Compound; Space group; Case; Method; Result
kesterite-type CZTSe; -; -1% equibiaxial strain in (001); PET-MAD-S 1.6 (machine-learned potential); "energy relative to the unstrained cell 0.946 meV/atom; mean in-plane stress, positive in tension -0.657 GPa"
InSbTe₃; R3m; [11̄00], [0001] shear strain component = +4.5%; rVV10; lowest optical phonon at the zone centre (negative if imaginary) 29.88 cm⁻¹